formula & space group & system & functional & remark & result \\
\hline
ZnPbO2 & P4/nmm & +1% biaxial strain in the (001) plane & GGA-PBEsol & - & wavenumber of the lowest-lying optical phonon at the Brillouin zone centre (negative if imaginary) -94.02 1/cm \\
NaInTe2 & I4/mcm & at 1 GPa & TASK & - & calculated minimum direct energy gap 1.636 eV \\
hafnium germanate & Cmmm & - & r²SCAN & doubtful: it includes the strain energy of another functional's geometry & formation energy per atom -2.80 eV/atom \\
Co4RuSi10 & R-3m & +3% uniaxial strain along [0001] & PET-OMat-S (machine-learned potential) & - & energy relative to the unstrained structure 5.252 meV atom⁻¹; uniaxial stress (+ tensile, − compressive) 3.980 GPa \\